Simulation summary

Compound & Symmetry & System & Functional & Remark & Result \\
\hline
titanium aluminide & P4/mmm, no. 123 & oxygen trapped by the aluminum vacancy, O coordination: 1 Al + 4 Ti, one Ti shifted from Ti site to Al site, includes vacancy creation, reference states: gaseous O₂ for O, pure element for removed Al & PBEsol on rescaled r²SCAN geometries & not checked against measurements; run without spin, though r2SCAN would give the crystal moments & solution energy (without zero-point energy) -2.24 eV; solution energy (with zero-point energy from r2SCAN) -2.21 eV \\
the aqueous cleavage of the B-O bond of B(OH)F-OSi(OH)3 (a cluster model of borosilicate glass) by H3PO4 & - & 3 further explicit waters, etchant at 1 mol/L, associative path & PBE0-D3(BJ)/SMD//B3LYP-D4 & this method missed its lab check & Gibbs energy of the reactant complex relative to the separated reactants (25 °C) 11.6 kJ/mol; Gibbs energy of the first intermediate relative to the separated reactants (adduct, 25 °C) -8.3 kJ/mol; Gibbs energy of the second transition state relative to the separated reactants (2 H transfers, 25 °C) 30.4 kJ/mol; Gibbs energy of the second intermediate relative to the separated reactants (adduct, 25 °C) 28.7 kJ/mol; Gibbs energy of the third transition state relative to the separated reactants (B-O breaks, 25 °C) 39.3 kJ/mol; Gibbs energy of the product complex relative to the separated reactants (25 °C) 15.8 kJ/mol \\
amorphous 3:1:2 indium-gallium-zinc oxide & - & Ga atom (bonded to 4 O; 3.25 Å from the defect) at an O vacancy (charge 0; the missing O was bonded to 2 In and 2 Zn; nearest metals Zn at 1.7 Å, In at 2.0 Å, Zn at 2.3 Å, In at 2.5 Å and In at 3.2 Å) & LAK on r²SCAN geometries & such values missed their lab check; a learned potential made the glass; it may ionize in a larger cell & quadrupole coupling C_Q of ⁷¹Ga 18.4 MHz \\
Si–Ge bond breaking mediated by two HF in the SiGe model compound Si(GeH₃)(OH)₂-GeH₃ in water & - & 3 additional explicit water molecules, 1 M preassociated etchant, associative pathway & ωB97M-V/C-PCM//B3LYP-D4 & this method missed its lab check; ωB97M-V's barriers for Ge and SiGe are far above those from measured etch rates & Gibbs energy barrier at 25 °C (largest rise from the reactants or any minimum reached first) 72.0 kJ/mol; log10 of the Eyring rate per bond in s⁻¹ (25 °C, 1 mol/L of preassociated etchant) 0.2 \\